a-GaGeAsSe (atomic ratio Ga:Ge:As:Se = 14:20:21:45) was studied in r²SCAN with HSE06's shift (remark: a learned potential made the glass; this method failed a lab check: Tauc gap, between like materials), where its computed Tauc optical gap equals 1.12 eV.